Simulation summary

[r²SCAN-D4/SMD//B3LYP-D4] HF/HCl-induced Si–O scission in Si(OSiH₃)₂(OH)-OSiH₃ (a cluster mimicking SiO₂) in aqueous medium, 3 further explicit waters, etchant at 1 mol/L, its parts already together, associative path (remark: this method missed its lab check; in ωB97M-V/SMD it lies below a neighboring minimum, so is no barrier from that side; a structure keeps a stray imaginary mode): Gibbs energy of the third transition state relative to the separated reactants (H transfer, 25 °C) = 39.7 kJ/mol
[LC-ωPBE-D3(BJ)/SMD//B3LYP-D4] the aqueous cleavage of the Si-N bond of Si(NHSiH3)2(NH2)-NHSiH3 (a cluster model of silicon nitride) by water, 3 further explicit waters, in pure water, associative path (remark: this method missed its lab check; in ωB97M-V/SMD it lies below a neighboring minimum, so is no barrier from that side): Gibbs energy of the third transition state relative to the separated reactants (Si-N breaks, 25 °C) = 21.6 kJ/mol
[LC-ωPBE-D3(BJ)/SMD//B3LYP-D4] aqueous cleavage of the Ge-Ge bond of Ge(OH)2-Ge on an edge of a ten-atom cage cut from germanium and capped with H, as on a (100) face (a cluster model of germanium) by HF, 3 further explicit waters, etchant at 1 mol/L, associative path (remark: this method missed its lab check; in ωB97M-V/SMD it lies below a neighboring minimum, so is no barrier from that side): Gibbs energy of the third transition state relative to the separated reactants (H transfer, 25 °C) = 143.2 kJ/mol, Gibbs energy of the fourth transition state relative to the separated reactants (H transfer, 25 °C) = 137.7 kJ/mol
[ωB97M-V/C-PCM//B3LYP-D4] aqueous-phase F⁻ attack that cleaves the Si–N bond of the SiN_x model cluster Si(OH)₃-NH₂, 2 further explicit waters, etchant at 1 mol/L, associative path (remark: this method missed its lab check; in ωB97M-V/SMD it lies below a neighboring minimum, so is no barrier from that side): Gibbs energy of the third transition state relative to the separated reactants (H transfer, 25 °C) = 24.1 kJ/mol
[LC-ωPBE-D3(BJ)/SMD//B3LYP-D4] aqueous cleavage of the Si-O bond of SiF2-O in the ring SiF2O(SiH2O)4 (a cluster model of SiO2) by HF2⁻, 3 further explicit waters, etchant at 1 mol/L, associative path (remark: this method missed its lab check; in ωB97M-V/SMD it lies below a neighboring minimum, so is no barrier from that side): Gibbs energy of the third transition state relative to the separated reactants (H transfer, 25 °C) = -6.3 kJ/mol
[PBE0-D3(BJ)/SMD//B3LYP-D4] aqueous cleavage of the Si-Si bond of SiH(OH)-SiH2 in the ring SiH(OH)(SiH2)3 (a cluster model of amorphous silicon) by HF, 3 further explicit waters, etchant at 1 mol/L, associative path (remark: this method missed its lab check; in ωB97M-V/SMD it lies below a neighboring minimum, so is no barrier from that side): Gibbs energy of the third transition state relative to the separated reactants (H transfer, 25 °C) = 14.6 kJ/mol
[ωB97M-V/C-PCM//B3LYP-D4] rupture of the Si–N linkage upon OH⁻ attack on Si(OH)₃–NH₂ (a molecular model of silicon nitride) in aqueous media, 1 further explicit water, etchant at 1 mol/L, associative path (remark: this method missed its lab check; in ωB97M-V/SMD it lies below a neighboring minimum, so is no barrier from that side; with so few waters the separated reactants lie too high, so the etchant seems too reactive): Gibbs energy of the third transition state relative to the separated reactants (H transfer, 25 °C) = -12.7 kJ/mol, Gibbs energy of the fourth transition state relative to the separated reactants (Si-N breaks, 25 °C) = -15.0 kJ/mol
[LC-ωPBE-D3(BJ)/SMD//B3LYP-D4] H₂O₂-mediated cleavage of the Hf–N bond in aqueous solution (O–O bond preserved, oxidised hafnium nitride surface modelled as a Hf(OH)₃-NHHf(OH)₃ cluster), 3 further explicit waters, etchant at 1 mol/L, a path on which the metal first binds the new group (remark: this method missed its lab check; no saddle was found, so a constrained structure stands in for it; includes the metal's uptake of water; the metal may hold too few waters; forms with a further bridge, which can be much lower, were left out): Gibbs energy of the third transition state relative to the separated reactants (Hf-N breaks, 25 °C) = -106.8 kJ/mol
[ωB97M-V/SMD//B3LYP-D4] acid hydrolysis of the Si–O bond in SiF₃-OGe(OH)₃ (a cluster model of SiGe oxide) with aqueous H₃O⁺, 3 further explicit waters, etchant at 1 mol/L, associative path (remark: this method missed its lab check; in ωB97M-V/SMD it lies below a neighboring minimum, so is no barrier from that side; probably too high, as the hydronium must stay beside the bond): Gibbs energy of the third transition state relative to the separated reactants (H transfer, 25 °C) = 49.9 kJ/mol
[ωB97M-V/C-PCM//B3LYP-D4] GeF₃-GeH₃ + H₂O₂ reaction in water (Ge–Ge bond oxidation, Ge cluster model), 3 further explicit waters, etchant at 1 mol/L, multistep oxidation (remark: this method missed its lab check; no saddle was found, so a constrained structure stands in for it): Gibbs energy of the third transition state relative to the separated reactants (Ge-O breaks and H transfer, 25 °C) = 53.1 kJ/mol
[ωB97M-V/C-PCM//B3LYP-D4] the aqueous cleavage of the Ge-O bond of GeCl2(OH)-OGeH3 (a cluster model of GeO2) by HF with H3O⁺, 3 further explicit waters, etchant at 1 mol/L, its parts already together, associative path (remark: this method missed its lab check; no saddle was found, so a constrained structure stands in for it): Gibbs energy of the third transition state relative to the separated reactants (Ge-O breaks, 25 °C) = 23.8 kJ/mol
[LC-ωPBE-D3(BJ)/SMD//B3LYP-D4] Si–Si bond cleavage by water in the presence of aqueous F⁻ in the Si model cluster Si(SiH₃)F₂-SiH₃, 3 further explicit waters, etchant at 1 mol/L, associative path (remark: this method missed its lab check; in ωB97M-V/SMD it lies below a neighboring minimum, so is no barrier from that side): Gibbs energy of the third transition state relative to the separated reactants (H transfer, 25 °C) = 53.0 kJ/mol